First-principles data

When Zn₂Ca₂Ba (P2₁/m) is calculated with r2SCAN, the DOS at the Fermi level is 0.86 per eV per atom.
When Sr2LaSbO6 (P21/c) is calculated with GW (G0W0@r2SCAN), the computed electronic band gap is 6.18 eV.
We ran r2SCAN on Sn₄PtIrBa₂ (Amm2) and found that its ρλ along the worst axis is 31.6 ×10⁻¹⁶ Ω m².
We ran r2SCAN on RhMgCsF₆ (Imma) and found that its formation enthalpy is -2.83 eV/atom.
We ran r2SCAN on PuSc₃Li₄Se₈ (R3̄m) and found that its nearest-neighbour Li–Se distance is 2.71 angstrom, its nearest-neighbour Sc–Se distance is 2.73 angstrom and its nearest-neighbour Pu–Se distance is 2.86 angstrom.
When Mg₂NiSe₂O₆Cl₂ (C2/m) is calculated with r2SCAN+U, the volume is 14.8 A^3/atom.
When C₁₃H₁₄Cl₂N₄OZn (P2/c) is calculated with r2SCAN+rVV10, the elastic modulus c44 is 5.8 GPa, the elastic modulus c55 is 10.6 GPa, the elastic modulus c66 is 4.8 GPa, the elastic modulus c15 is -5.3 GPa, the elastic modulus c25 is 3.5 GPa and the elastic modulus c35 is 0.9 GPa.
When Hf3Ti2In (Cmmm) is calculated with r2SCAN, the magnetic moment per atom is 0.00 μ_B/atom.
We ran r2SCAN on Pd₂Ca₃ (R3̄) and found that its σ_abs/V for a small spherical nanoparticle in water at λ = 400–700 nm is 35 μm²/μm³ and its σ_abs/V for a small spherical nanoparticle in water at λ = 700–1350 nm is 6.3 μm²/μm³.
We ran r2SCAN on La6Ni2Ir (P21/c) and found that its computed fundamental gap including spin–orbit effects is 0.00 eV.
We ran r2SCAN on Al₄Sr₅ (C2/m) and found that its spectral width of the indefinite-permittivity range is 0.00 eV and its ⟨ε2^inter⟩ (800–2500 nm) is 24.
We ran r2SCAN on Pd(SeO3)2 (P21/c) and found that its elastic modulus c46 is 8.6 GPa.
When PtScTaO6 (P42nm) is calculated with r2SCAN, the volume is 11.6 A^3/atom.
When WVRbO₆ (P312) is calculated with r2SCAN, the average QTAIM charge of Rb is 0.92 e, the average QTAIM charge of V is 2.36 e, the average QTAIM charge of W is 3.12 e and the average QTAIM charge of O is -1.07 e.
When V₂NpNa₃S₆ (C2/m) is calculated with r2SCAN, the VBM-referenced center of mass of the occupied S 3p partial DOS is -3.10 eV.
When Sn₃AgPd₄Ba₂ (P4̄m2) is calculated with r2SCAN, the Re εr at 633 nm wavelength is -7.0 and the dielectric loss factor ε″ at 633 nm wavelength is 9.5.
We ran r2SCAN on CoFe₅ (P3̄m1) and found that its average QTAIM atomic volume of Fe is 11.4 Å^3 and its average QTAIM atomic volume of Co is 12.1 Å^3.
When AlGa₂La₃O₉ (P3̄m1) is calculated with r2SCAN, the magnitude of e²qQ/h at the Al site is 0.216 MHz and the frequency of the uppermost Al NQR line is 0.065 MHz.
We ran r2SCAN on AlAu₄Ag₂Y (R3̄m) and found that its per-atom electron population of the occupied Y(4d) states is 2.2, its occupied Y 4d band center relative to the Fermi level is -3.15 eV, its per-atom electron population of the occupied Ag(4d) states is 9.8, its occupied Ag 4d band center relative to the Fermi level is -4.92 eV, its per-atom electron population of the occupied Au(5d) states is 9.7 and its occupied Au 5d band center relative to the Fermi level is -4.96 eV.
We ran r2SCAN+U on TiGeVO₆ (P4₂nm) and found that its Ti-site Vzz is 2.19 ×10²¹ V/m², its η of the EFG at Ti is 0.04, its magnitude of e²qQ/h at the Ti site is 13.1 MHz, its frequency of the uppermost Ti NQR line is 2.80 MHz, its Ge-site Vzz is -1.60 ×10²¹ V/m² and its η of the EFG at Ge is 0.06.
We ran r2SCAN+rVV10 on PaCdBa₂S₅ (Cmc2₁) and found that its volume is 26.8 A^3/atom.
We ran r2SCAN on PtNi₆Sb (Fm3̄m) and found that its plasma energy ħω_p is 3.83 eV, its r.m.s. Fermi speed is 2.99 ×10⁵ m/s, its resistivity–mean free path product (ρλ) is 11.5 ×10⁻¹⁶ Ω m² and its transport spin polarization Pt is 6 %.
We ran r2SCAN on Pt₂IrBa₆ (R3̄) and found that its average QTAIM charge of Ba is 0.90 e, its average QTAIM charge of Ir is -1.97 e and its average QTAIM charge of Pt is -1.66 e.
We ran r2SCAN on ordered LaCu₂Ga₀.₅Al₀.₅ (P3̄m1) and found that its average QTAIM atomic volume of La is 24.5 Å^3, its average QTAIM atomic volume of Cu is 18.8 Å^3, its average QTAIM atomic volume of Ga is 19.9 Å^3 and its average QTAIM atomic volume of Al is 13.5 Å^3.